Computed values

BaScZn2Ge2 (space group P-3m1) by rSCAN → computed band gap 0.00 eV
Nb$_{2}$Sb$_{3}$Si (space group P-4m2, tetragonal) by HISS+SOC → computed band gap 0.00 eV
FeMnSi$_{4}$ (space group P4/mmm, tetragonal) by AM05 → computed band gap 0.00 eV
BrClCuLi$_{4}$N (space group Imm2, orthorhombic) by r²SCAN → computed band gap 1.46 eV
BrClILi$_{3}$ (space group Cc, monoclinic), ε$_{biax}$ = +0.75% in the (100) plane by GW (G0W0 from r2SCAN) → computed band gap 7.02 eV
indium phosphide (space group Fm-3m, cubic), lattice parameters set to ScP values by TM → computed band gap 0.00 eV; vs experiment: unstrained InP (phase not stated): band gap 1.4 eV (at 0 or 4 K)
CdSTe$_{2}$Zn$_{2}$ (space group I-4m2, tetragonal), ε_[001] = +3%, uniaxial by vdW-DF-C09 → computed band gap 0.78 eV
Nb2PtAl3 (space group Cmmm), +2% biaxial strain in the (001) plane by r2SCAN+rVV10 → computed band gap 0.00 eV
Al$_{3}$CuP$_{2}$Se$_{2}$ (space group P-4m2, tetragonal), ε$_{biax}$ = +2% in the (001) plane by HSE → computed band gap 1.90 eV
Cr2InGaO8 (space group Imm2), on the lattice of Mo2InGaO8 by HISS (remark: doubtful: the cell isn't fully relaxed) → computed band gap 1.41 eV
ordered In$_{0.75}$Ga$_{0.25}$SbSe (space group Cm, monoclinic) by DSH → computed band gap 1.61 eV
Zr4Ag (space group I4/mmm) by r2SCAN+SOC → computed band gap 0.00 eV
FrPdS2 (space group Cmcm) by HISS → computed band gap 0.00 eV
manganese aluminum (space group P4/mmm, tetragonal), under 10 GPa by PBEsol+DMFT → computed band gap 0.00 eV
As$_{2}$Cd$_{2}$O$_{8}$Sr (space group R-3, rhombohedral) by HSE → computed band gap 3.77 eV
beta-Mg3As2 (space group P-3m1) by GGA-PBEsol → computed band gap 0.85 eV; vs experiment: Mg3As2 (cubic, Ia-3): band gap 2.6 eV
AgAuCl$_{6}$ (space group P312, trigonal) by GLLB-SC → computed band gap 0.49 eV
Ag$_{3}$Al$_{2}$Sr (space group P6/mmm, hexagonal) by HSE → computed band gap 0.00 eV
MoGeC2 (space group P3m1), on the lattice of MoSiC2 by r2SCAN+SOC → computed band gap 0.00 eV
ordered Mg$_{0.6}$Zn$_{0.4}$Se$_{0.4}$Te$_{0.6}$ (space group Imm2, orthorhombic), lattice parameters set to Cd$_{3}$Zn$_{2}$Se$_{2}$Te$_{3}$ values by rev-vdW-DF2+U → computed band gap 1.51 eV
Hf$_{2}$InNb$_{2}$ (space group I4/mmm, tetragonal) by rev-vdW-DF2 → computed band gap 0.00 eV
gold(III) phosphate (space group I-4, tetragonal) by HSE → computed band gap 3.31 eV
LuO$_{2}$Rb (space group P6$_{3}$/mmc, hexagonal) by HSE → computed band gap 5.17 eV
ordered SrMgSi$_{0.75}$Ge$_{0.25}$ (space group Pm, monoclinic) by r²SCAN → computed band gap 0.25 eV